Within HSE06 on r2SCAN geometries, an O atom (of a hydroxyl; neighbours Ga at 1.93 Å (which has 4 O), In at 2.22 Å (5 O); H at 0.974 Å; 0.97 Å from the defect) at interstitial H (charge -1; as a hydroxyl; nearest metals In at 2.6 Å, Ga at 2.6 Å, Ga at 3.1 Å, In at 3.3 Å and Ga at 3.4 Å) in low-density a-InGaZnO$_4$ model with ρ = 5.53 g·cm⁻³ (remark: such values missed their lab check; a learned potential made the glass; metals trap two of the electrons, and in HSE06 such forms are almost never as stable as charge +1; the sign means little, as η is near 1) is found to have a ¹⁷O quadrupolar coupling constant C_Q of 7.02 MHz and an asymmetry parameter of the nuclear quadrupole interaction of 0.81. Within ωB97X-D3(BJ), gaseous SiCl(NMe2)2 (name: chlorobis(dimethylamido)silicon) is found to have a Si–Cl distance of 2.095 Å, a shortest Si–N bond length (central atom to ligand) of 1.712 Å, a longest center-to-ligand Si–N distance of 1.719 Å, a θ$_{min}$(Cl–Si–N) of 106 degrees, a largest angle subtended at Si by Cl and N of 113 degrees and a ∠N–Si–N of 108 degrees. AlH$_3$(N(CH$_3$)$_3$)* → AlH$_2$(N(CH$_3$)$_3$)* + H* on Ir(111) was studied in rev-vdW-DF2 (remark: this method puts whole depositions too far uphill), where its reaction energy at infinite separation of the adsorbed species equals -0.08 eV. P42/nmc-phase ZrO$_2$ whose cation sites are 6.25% La and whose O sites are 1.56% vacant, the vacancies compensating the dopant (clamped to the polar phase's (111) plane at -3% biaxial strain, in its own lowest orientation, one quasi-random Zr30La2O63 cell) was studied in PBEsol (remark: not checked against measurements; the tetragonal cell is distorted, and is tetragonal only on average), where its minimum pseudocubic lattice parameter equals 5.137 Å, its second-longest pseudocubic lattice parameter equals 5.146 Å and its longest cell edge in the pseudocubic setting equals 5.321 Å. Within rev-vdW-DF2, the reaction CH2CH(CH)O* → CH2CH(C)O* + H* on Rh(211) is found to have a C-H bond length in the transition state (breaking bond) of 1.59 Å, a ν‡ (magnitude of the imaginary frequency, fixed slab) of 769 cm⁻¹, a net Bader charge on the adsorbate in the activated complex of -0.79 e and a ΔE$_{ZPE}$‡ for the forward reaction of -0.16 eV. Within ωB97X-D3(BJ), gaseous Ta(NEt)F3 (name: (ethylimido)trifluorotantalum) is found to have a Ta–N distance of 1.747 Å, a distance between the central Ta atom and a coordinating F atom of 1.886 Å, a smallest angle subtended at tantalum by two bonded fluorine atoms of 110 degrees, a widest F–Ta–F angle of 111 degrees and a θ_F-Ta-N of 108 degrees. Within PBEsol on HSE06 geometries, As on O's site in beta-Ga2O3 (C2/m) (charge +2, spin 1/2, on the O site with 3 Ga at a mean 1.91 Å, about C1 symmetry, nucleus: As with 1 O at 1.83 Å and 2 Ga at 2.31 to 2.48 Å, part of the defect and with the most spin) (remark: this charge is never the stable one) is found to have an arsenic-75 quadrupolar coupling constant C$_Q$ of -308 MHz and a Voronoi atomic spin population ρ of 0.497 electrons. A C atom (in CH3; bonded to 3 H, and to Si of the surface) of reacted AlMe2Cl (split into CH3AlClF (with F from the slab, on F) and CH3 (on Si)) on F-covered Si(100)-p(2×1) with all dimers doubly occupied (one F per dimer Si) (coverage 0.85 per nm²) was studied in PBEsol ΔSCF on r2SCAN+rVV10 geometries (remark: its lab check passed, but had no case like this; other products may be lower), where its carbon 1s ionisation energy referred to the adsorbate-free surface's vacuum level after calibration against a single measured line equals 289.95 eV. An O atom (bonded to 1 In and 3 Zn at 1.92 to 2.14 Å) in amorphous In-Zn oxide (In:Zn = 1:3) (defect-free, quenched sample 2) was studied in r2SCAN with semicore states (remark: such values missed their lab check; a learned potential made the glass), where its ¹⁷O quadrupolar coupling constant C_Q equals -2.29 MHz. An ordered monolayer of the phosphonic acid C2H7O3P (R-PO(OH)2 → RPO3H* + ½ H2, R = ethyl) on bare Mo(110) (3.58 molecules per nm², 1 per cell) was studied in rev-vdW-DF2 (remark: not checked against measurements), where its average reaction energy per adsorbate (uncoated surface and gas as reference, negative = favourable) equals -2.79 eV, its reaction energy per unit area relative to the uncoated surface and gas-phase molecules (negative = favorable) equals -10.0 eV/nm² and its Φ$_{bare}$ equals 4.85 eV. the bimolecular oxidative-addition reaction between PtCl2(CO)(g) and Si2H6(g) producing Pt(SiH3)2Cl2(CO)(g) was studied in r2SCAN-D4//ωB97X-D3(BJ) (remark: the same calculation in ωB97M-V missed its lab check on transition metals' reaction enthalpies; a species has a lower, rearranged form), where its ΔH$_{rxn}$ at 298 K equals -174.8 kJ mol⁻¹. a two-atom system of uncharged H and Ar in free space (lowest electronic state found, head-on collision, by centre-of-mass energy) was studied in scalar-relativistic r2SCAN (remark: not checked against measurements), where its internuclear separation at closest approach for E = 1000 eV equals 0.1261 Å and its internuclear separation at closest approach for E = 3000 eV equals 0.0591 Å. Within optB88-vdW//r2SCAN+rVV10, the reaction O-H* + Ru(EtCp)2 → O-Ru(EtCp)* + EtCpH (Ru(EtCp)2 = bis(ethylcyclopentadienyl)ruthenium) at a full inhibitor layer of acetylacetone (enol) (bound by Hacac + OH* → C5H7O2* + H2O; 3.1 per nm²) on a-Ta$_2$O$_5$ slab with 4.7 surface OH per nm² (1.27 nm² cell) (remark: not checked against measurements; one patch of a glass that a learned potential made; the slab has a lower form) is found to have a final-state energy with products adsorbed, relative to reactants at infinite separation of 0.58 eV and a net reaction energy with reactants and products at infinite separation of 1.14 eV. the gas-phase dissociative ionization e⁻ + Ru(MeCp)(dmpd) → Ru(MeCp)⁺ + dmpd + 2 e⁻ (dmpd: 2,4-dimethylpentadienyl) was studied in B2GP-PLYP-D3(BJ)//ωB97X-D3(BJ) (remark: not checked against measurements; spin-contaminated), where its 0 K thermochemical threshold energy equals 11.11 eV. MoCl5 adsorbed on a full inhibitor layer of trimethoxy(phenyl)silane (bound by SiPh(OMe)3 → SiC8H11O2* + CH3O*; 1.1 per nm²) on bare (100) face of TiN (1.78 nm² cell) was studied in transition-state theory on optB88-vdW//r2SCAN+rVV10 (remark: not checked against measurements; its electronic state is in doubt; with estimated vibrations), where its Arrhenius activation energy E$_a$,des for desorption of the intact molecule, T = 400 °C equals 6.36 eV, its common logarithm of k$_{des}$ in s⁻¹ for the molecularly adsorbed species leaving intact at 250 °C equals -42.0, its common logarithm of k$_{des}$ in s⁻¹ for the molecularly adsorbed species leaving intact at 400 °C equals -28.3 and its common logarithm of k$_{des}$ in s⁻¹ for the molecularly adsorbed species leaving intact at 550 °C equals -19.7. the H$_3$O⁺-assisted cleavage of the Si–N bond of Si(NH$_2$)$_2$F-NHSiH$_3$ (a Si3N4 model cluster) by HF in water (3 further explicit waters, etchant at 1 mol/L, its parts already together, associative path) was studied in LC-ωPBE-D3(BJ)/SMD//B3LYP-D4 (remark: this method missed its lab check), where its Gibbs free energy of the fourth transition state (2 H transfers) relative to the separated reactants at 25 °C equals -94.5 kJ mol⁻¹, its free energy of the adduct INT4 relative to the isolated reactants at 25 °C equals -148.0 kJ mol⁻¹, its relative free energy ΔG of the Si–N bond-breaking transition state TS5 at 25 °C (separated reactants taken as zero) equals -114.0 kJ mol⁻¹ and its free energy of the product complex with respect to the isolated reactants at 25 °C equals -160.2 kJ mol⁻¹. Within r²SCAN, InGaZnO$_4$ in the R3m structure with 25% Ta occupancy of the In positions (dopant density 3.1×10²¹ cm⁻³) (crystal with Ga and Zn in separate layers, periodic array of neutral dopants, at the undoped r2SCAN lattice, site symmetry 3m) (remark: not checked against measurements) is found to have a mean radius R$_1$ of the first coordination shell of Ta of 2.072 Å, a shortest Ta nearest-neighbor distance of 2.068 Å, a largest first-shell Ta–neighbor separation of 2.076 Å, a Ta off-center displacement of 0.05 Å, a mag. moment/dopant of 1.04 Bohr magnetons and a mean radius R$_1$ of the replaced atom's first coordination shell in the dopant-free host of 2.188 Å. Within optB88-vdW//r2SCAN+rVV10, the reaction EtSH → SEt* + H* (by S-H scission; EtSH = ethanethiol) on bare Cu(111) surface (0.88 nm² cell) (remark: r2SCAN+rVV10 missed its lab check on barriers) is found to have an E$_{TS}$ − E$_{IS}$, with the adsorbed state as initial state (IS) of 0.53 eV and a transition-state energy relative to the separated reactants of -0.25 eV. Within ωB97M-V//ωB97X-D3(BJ), the gas-phase dissociative ionization e⁻ + Ru(CO)(NH3) → Ru(NH3) + CO⁺ + 2 e⁻ (remark: not checked against measurements; a ground state's spin is unsure) is found to have a 0 K thermochemical threshold energy of 16.88 eV. Within PBEsol on HSE06 geometries, the complex formed by the O self-interstitial and substitutional C on the Si site in α-quartz silicon dioxide (No. 154) (charge +1, spin 1/2, about C1 symmetry, nucleus: C with 3 O at 1.27 to 1.28 Å, part of the defect, 3.01 Å from the atom with the most spin) is found to have a ¹³C isotropic hyperfine parameter a$_{iso}$ of -0.17 MHz, a b(¹³C) (where A∥ = a + 2b) of 0.54 MHz and a Voronoi atomic spin population ρ of -0.002 electrons. P21/c Hf$_{0.5}$Zr$_{0.5}$O$_2$ with 12.5% of the cations replaced by Sb, charge-balanced by O vacancies at 3.12% site concentration (stress-free, one quasi-random Hf14Zr14Sb4O62 cell) was studied in PBEsol, where its mean static dielectric constant at fixed strain equals 22.5, its smallest principal static relative permittivity, strain-clamped equals 18.4, its intermediate principal static dielectric constant at constant strain equals 22.6 and its highest principal static relative permittivity at constant strain equals 26.5. Within PBEsol (partly with r2SCAN force constants) + T-matrix and Boltzmann transport, a Fe interstitial defect in gallium(III) arsenide (GaAs) (charge +1, 3 unpaired electrons, no free-carrier scattering, 1e20 defects/cm³) (remark: the same calculation in r2SCAN missed its lab check on dopants that give free carriers; the defect's scattering is probably a little low; leaves out scattering by the defect's spin or reorientation; rough, as an atom is too loosely held to be harmonic; sensitive to a small gap between the defect's levels) is found to have an average defect scattering rate of 0.5 THz phonons from the force-constant difference alone of 0.70 ns⁻¹, an average defect scattering rate of 1 THz phonons from the force-constant difference alone of 140 ns⁻¹, an average defect scattering rate of 1.5 THz phonons from the force-constant difference alone of 34 ns⁻¹, an average defect scattering rate of 2 THz phonons from the force-constant difference alone of 51 ns⁻¹, an average defect scattering rate of 3 THz phonons from the force-constant difference alone of 44 ns⁻¹ and an average defect scattering rate of 4 THz phonons from the force-constant difference alone of 47 ns⁻¹. A surface Al atom (bonded to 2 F and 2 O; 1.6 Å below the surface's top heavy atom; one of 7 alike) of fluorinated α-Al2O3(0001), with 5.1 terminal F and 5.1 bridging F per nm² was studied in PBEsol ΔSCF on r2SCAN+rVV10 geometries (remark: its lab check passed, but had no case like this), where its E$_B$(Al 2p3/2) − E$_B$(substrate Al 2p3/2) equals 0.20 eV. a C dangling bond on a top-layer C_Si antisite back-bonded to three C atoms near the polar-face SiO$_2$/4H-SiC interface (model 4) (0.9 Å into the 4H-SiC from interface 1, the Si face, (0001), of 4H-SiC against SiO2, total charge 0, reaction: C-H + H2O → C-OH + H2) was studied in HISS + transition-state theory with a kT/h prefactor (remark: one path at one site in one model; not checked against measurements), where its log10 of the forward rate constant (s⁻¹) from the ZPE-corrected barrier at 125 °C equals -50.1 and its log10 of the forward rate constant (s⁻¹) from the ZPE-corrected barrier at 400 °C equals -24.1. Al(CH$_3$)ClF_ad → Al(CH$_3$)Cl_ad + F_ad on Al-terminated γ-TiAl (110) was studied in r2SCAN+rVV10//rev-vdW-DF2 (remark: this method puts whole depositions too far uphill; the slab's lower magnetic state isn't used), where its reaction energy at infinite separation of the adsorbed species equals 0.47 eV. SiH$_2$F* → SiHF* + H* on the Si-terminated TaSi$_2$(10-12) surface was studied in r2SCAN+rVV10//rev-vdW-DF2 (remark: the same calculation in rev-vdW-DF2 missed its lab check; the surface itself rearranges), where its activation energy (E$_a$) relative to the adsorbed reactant state equals 0.25 eV. Within r²SCAN, an O atom (bonded to 2 In and 1 Zn; 3.57 Å from the defect) at interstitial H (charge +1; as a hydroxyl; nearest metals Zn at 2.4 Å, Zn at 2.5 Å, In at 2.8 Å, Ga at 3.0 Å and In at 3.1 Å) in amorphous multicomponent oxide with In, Ga and Zn cations in a mole ratio of 2:1:2 (remark: not checked against measurements; a learned potential made the glass; without the cell's charged background, about 0.2 eV higher per unit of positive charge; with the core hole its sign may differ) is found to have an initial-state chemical shift of the O 1s binding energy from its mean in the defect-free film of -0.17 eV and an O 1s binding energy shift in the initial-state approximation, relative to the same atom without the defect of 0.21 eV. Within r²SCAN, polar orthorhombic ZrO$_2$ (space group 29) with cation-site Mg at 9.38% and compensating O vacancies on 4.69% of the O sublattice (stress-free, one quasi-random Zr29Mg3O61 cell, single domain, axis 1 the long one and 3 along the polarization as counted from fluorite) (remark: not checked against measurements; a more distorted form of the stress-free polar phase is lower) is found to have a d$_{31}$ of 0.5 pm/V, a d$_{32}$ of -2.8 pm/V, a d$_{15}$ of 2.0 pm/V and a d$_{24}$ of 15.0 pm/V. an antipolar o-HfO$_2$ (100) film (Pbca, freestanding, 3 cation layers thick) (indexed on a 10.0 × 5.2 × 5.0 Å cell, bare) was studied in r2SCAN+rVV10 (remark: not checked against measurements; it may have no barrier to the lower form; only metastable), where its avg. O bond length (O CN = 2, lower-E$_{vac}$ side) equals 1.98 Å, its average Bader charge of O bonded to 2 cations at the surface with the lower vacuum level equals -1.23 e, its avg. O bond length (O CN = 4, lower-E$_{vac}$ side) equals 2.22 Å and its average Bader charge of O bonded to 4 cations at the surface with the lower vacuum level equals -1.36 e. the gas-phase dissociative electron attachment e⁻ + Hacnac → acnac⁻ + H (parent molecule: 4-methylamino-3-penten-2-one, acnac: the neutral radical of the 4-methylamino-3-penten-2-onato ligand) was studied in CCSD(T)//ωB97X-D3(BJ) (remark: not checked against measurements), where its 0 K thermochemical threshold energy equals 1.70 eV. An O atom (bonded to 2 In and 1 Zn; 2.77 Å from the defect) at an O vacancy holding two H (charge +2; as one H on metal and a hydroxyl; the missing O was bonded to 4 In; nearest metals In at 2.0 Å, In at 2.1 Å, In at 2.4 Å, In at 2.6 Å and In at 3.5 Å) in In-Zn-O in the amorphous phase (In:Zn at. ratio 1:1) was studied in r²SCAN (remark: not checked against measurements; a learned potential made the glass; without the cell's charged background, about 0.2 eV higher per unit of positive charge; with the core hole its sign may differ), where its initial-state chemical shift of the O 1s binding energy from its mean in the defect-free film equals -0.21 eV and its O 1s binding energy shift in the initial-state approximation, relative to the same atom without the defect equals 0.15 eV. Within r²SCAN, Cl_i defect in amorphous In-Ga-Zn oxide, cation ratio In:Ga:Zn = 1:3:6 (at a site where it rests at charge -1 as a chloride ion, with Cl bonded to Zn at 2.36 Å, Zn at 2.51 Å, Fermi level at the conduction band minimum, against ½Cl2) (remark: a learned potential made the glass; not checked against measurements; one site in one model) is found to have an energy of formation for charge state -1 of -1.57 eV.